We ran HSE06@PBE on a neutral Te-on-Se antisite in TeSe2 in P43212 (24-atom cell) and found that its calculated widest gap near the Fermi level is 0.869 eV and its calculated gap between filled and empty levels is 0.869 eV.
We ran PBEsol0 on CdH₂ in Fm3̄m, cubic and found that its calculated band gap is 0.0 eV.
When a free-standing 2D crystal of YOI is calculated with PBE, the ionization potential is 6.2 eV.
When Na₂Cu₄S₃ in C2/m, monoclinic is calculated with PBEsol, the calculated gap between filled and empty levels is 0.000 eV.
When the In₃PSb₂ (010) surface in Imm2, orthorhombic (13.4 Å thick layer) is calculated with PBE+D3(BJ), the electron affinity is 4.2 eV.
We ran PBEsol on P at the Si position (site 1 of 5) in ordered Ge₀.₁Si₀.₉ in Cm, monoclinic (site fraction 1/27) and found that its lattice constant a is 6.691 Å, its lattice constant b is 19.16 Å, its lattice constant c is 3.860 Å, its mean distance from the doped site to its 4 nearest neighbours is 2.335 Å and its change in volume per atom is -0.915 %.
We ran vdW-DF-C09 on a (101̄0)-cut slab of NiZnSn₂ (~7 Å thick, outermost Sn replaced by Ge) (remark: doubtful) and found that its density of states within about 0.2 eV of the Fermi level is 0.424 states/eV per atom.
We ran AM05 on P at the N position (next to 3 Hf and 3 Zr) in HfZr₂CN₂ in P3m1, trigonal (site fraction 1/8) (remark: doubtful: it includes the strain energy of another functional's geometry) and found that its substitution energy is 3.2 eV.
When Ti₂PBr in P6̄m2, hexagonal is calculated with SevenNet-l3i5 (machine-learned potential) (remark: doubtful: it relaxed to a cell whose proportions differ from the given one's by over 8%; without LO-TO splitting), the highest zone-center phonon frequency is 458 cm⁻¹.
We ran r2SCAN+rVV10 on a sheet of MoSSe in P-3m1 (1 layer) (remark: doubtful: it includes the strain energy of another functional's geometry) and found that its formation energy is -0.8 eV per atom.
We ran PBEsol on the Mn₂ZnAl (110) surface in P4/mmm, tetragonal (7.7 Å thick layer) and found that its net magnetic moment is 1.3 μB per atom.
When Ta₂NbN₃ in P6̄2c, hexagonal is calculated with PBE, the bulk modulus is 299 GPa.
When ZnSiO3 in R32 is calculated with PBE, the formation energy is -2.0 eV per atom. In the lab, ZnSiO3 (phase not stated) shows a formation enthalpy of -294.6 kcal/mol (298 K).
We ran PBE+D3(BJ) on a free-standing 2D crystal of GaS in P6₃mc, hexagonal (1-layer slab) and found that its calculated smallest direct gap is 2.715 eV. Experimentally, bulk GaS (P63/mmc) has a smallest direct gap of 2.8 eV (298 K, approximate one-photon absorption edge).
When MnFeSb in P6̄2m, hexagonal is calculated with LDA, the density of states within about 0.4 eV of the Fermi level is 0.818 states/eV per atom, the spin polarisation near the Fermi level is -33.26 % and the largest spin moment on one atom is 3.099 μB.
When AuCu₂AsSe₄ in P4̄2m, tetragonal is calculated with LDA, the density of states within about 0.4 eV of the Fermi level is 0.553 states/eV per atom.
We ran PBEsol on Ca substituting for Sr in Sr2TiNbO6 in I4/m (1 in 6) and found that its lattice constant a is 5.550 Å, its lattice constant c is 7.942 Å, its mean distance from the doped site to its 12 nearest neighbours is 2.774 Å and its change in volume per atom is -0.886 %.
We ran PBEsol on the ordered Mg₀.₂Cd₀.₈S₀.₂Se₀.₈ (100) surface in Imm2, orthorhombic (4.3 Å thick layer) and found that its ionization potential is 5.8 eV.
When the BiInAsSb (112̄0) surface in R3m, rhombohedral (6.2 Å thick layer) is calculated with PBEsol, the surface energy is 0.4 J/m².
When ordered BaTe₀.₅S₀.₅ in P4/mmm, tetragonal is calculated with SevenNet-l3i5 (machine-learned potential), the energy of mixing from BaS and BaTe in the Fm-3m structure is 70.45 meV/atom.
When Bi at the Se position in ordered Cd₀.₅Hg₀.₅Se₀.₅Te₀.₅ in R3m, rhombohedral (site fraction 1/7) is calculated with SevenNet-l3i5 (machine-learned potential), the substitution energy is 1.3 eV.
When neutral Sn on the Si site in ordered Sn₀.₅Si₀.₅O₂ in P4̄2₁m, tetragonal (24 atoms/cell) is calculated with PBEsol, the mean outward shift of the defect site's first shell of neighbours is 0.173 Å and the largest shift of a host atom is 0.220 Å.
We ran PBEsol on the TaCo₃ (0001) surface in R3̄m, rhombohedral (4.1 Å thick layer) and found that its net magnetic moment is 0.7 μB per atom.
We ran PBE on a free-standing 2D crystal of ordered CrSiTe₂.₅S₀.₅ (remark: doubtful: the cell and its end members may not have kept one structure) and found that its energy of mixing from CrSiTe3 and CrSiS3 as such sheets is 14.40 meV/atom.
When a neutral vacant Nb site in NbW₄ in I4/mmm, tetragonal (supercell of 25 atoms, under niobium-rich conditions) is calculated with PET-OMAD-S (machine-learned potential), the formation energy is 4.3 eV.
We ran PBEsol on Al substituting for Si (site 1 of 2) in La2Pt3AuSi4 in C2 (1 in 12) and found that its lattice constant a is 6.100 Å, its lattice constant b is 10.02 Å, its lattice constant c is 6.109 Å, its mean distance from the doped site to its 4 nearest neighbours is 2.498 Å and its change in volume per atom is 0.513 %.
When VSn₂S₆ in C2/m, monoclinic is calculated with PBE+D3(BJ), the density of states within about 0.2 eV of the Fermi level is 0.405 states/eV per atom, the spin polarisation near the Fermi level is 87.14 % and the largest spin moment on one atom is 1.035 μB.
We ran SevenNet-l3i5 (machine-learned potential) on Hf4S7O in P1 and found that its shear modulus (Hill average) is 38.46 GPa and its Young's modulus (Hill average) is 100.2 GPa.
When the CsCl-type LiAg (110) surface (13.5 Å thick layer) is calculated with PBE, the density of states within about 0.2 eV of the Fermi level is 0.320 states/eV per atom.
We ran PBEsol on the Al₅GaN₆ (101̄0) surface in P31m, trigonal (14.1 Å thick layer) and found that its calculated band gap is 3.0 eV.
We ran PBE on a neutral vacant vanadium site (8-fold site) in ordered Ta₀.₅Nb₀.₅VO₅ in Pm, monoclinic (28 atoms/cell) (remark: doubtful: the moment doesn't fit the electron count, so bands are partly filled on this k-mesh) and found that its net spin moment of the cell is 1.877 μB and its largest spin moment on one atom is 0.619 μB.
We ran PBEsol on the B20 CoSi (001) surface (8.8 Å thick layer) and found that its mean distance to the nearest neighbour is 2.294 Å, its distance between the film's outermost nuclei is 7.308 Å and its shortest distance between two atoms is 2.270 Å.